We ran ωB97X-D3(BJ) on the transition state of the gas-phase protolysis WH2Cp2 + HCOOH → WH2(HCOO)Cp + CpH (singlet path) and found that its r(W–C) for the bond being broken is 2.19 Å, its W–C Mayer BO (bond being broken) is 2.52, its r(H–O) for the bond being broken is 1.96 Å, its H–O Mayer BO (bond being broken) is 0.00, its bond-forming W···O distance is 2.95 Å and its Mayer bond order between the bond-forming W and O atoms is 0.23.
We ran ωB97X-D3(BJ) on the transition state of the gas-phase silylation WH2Cp2 + SiH4 → WH2(SiH3)Cp + CpH (elementary reaction 2 of 2 in the spin-singlet route) and found that its length of the W–C bond that is cleaved in the reaction is 2.18 Å, its MBO(W–C) for the bond broken during the reaction is 1.83, its length of the H–Si bond that is cleaved in the reaction is 2.24 Å, its MBO(H–Si) for the bond broken during the reaction is 0.16, its W-Si internuclear distance for the bond formed in going from reactants to products is 2.50 Å and its W–Si Mayer BO (bond made in the reaction) is 0.92.
When gaseous WMe⁺ (quintet, cation of: methyltungsten) is calculated with ωB97X-D3(BJ), the distance between W and C is 2.001 Å.
We ran ωB97X-D3(BJ) on gaseous WMe4⁺ (doublet, cation of: tetramethyltungsten) and found that its W–C interatomic distance (central atom to ligand) is 2.042 Å, its smallest C–W–C bond angle is 107 degrees and its max. bond angle C-W-C is 111 degrees.
We ran ωB97X-D3(BJ) on gaseous WMe4⁻ (doublet, anion of: tetramethyltungsten) and found that its W–C interatomic distance (central atom to ligand) is 2.139 Å, its smallest C–W–C bond angle is 96 degrees and its max. bond angle C-W-C is 141 degrees.
When gaseous W(iPr)Cl5⁻ (doublet, anion of: pentachloro(isopropyl)tungsten) is calculated with ωB97X-D3(BJ), the W–C interatomic distance (central atom to ligand) is 2.164 Å, the shortest centre–ligand W–Cl bond distance is 2.318 Å, the longest center-to-ligand W–Cl distance is 2.391 Å, the smallest angle between W–C and W–Cl bonds at the same W atom is 79 degrees, the largest C–W–Cl bond angle is 160 degrees and the smallest Cl–W–Cl bond angle is 81 degrees.
When gaseous W(CO)(NH3)⁺ (sextet, cation of: ammine(carbonyl)tungsten) is calculated with ωB97X-D3(BJ), the distance between W and C is 2.111 Å, the distance between W and N is 2.241 Å and the θ_C-W-N is 180 degrees.
When gaseous WEtCl5⁻ (doublet, anion of: pentachloro(ethyl)tungsten) is calculated with ωB97X-D3(BJ), the W–C interatomic distance (central atom to ligand) is 2.135 Å, the shortest centre–ligand W–Cl bond distance is 2.319 Å, the longest center-to-ligand W–Cl distance is 2.378 Å, the smallest angle between W–C and W–Cl bonds at the same W atom is 80 degrees, the largest C–W–Cl bond angle is 162 degrees and the smallest Cl–W–Cl bond angle is 83 degrees.